Calculated properties

r²SCAN+SOC gives the neutral platinum vacancy (next to 4 Pt and 4 Zn) in La2Pt5Zn5 (Pmmm) (24-atom cell, from the pure elements) a defect formation energy of 1.84 eV.
GGA-PBEsol predicts that the neutral tellurium vacancy in KScSeTe (R3m) (28-atom cell, from the pure elements) (remark: doubtful) has a defect formation energy of 3.20 eV.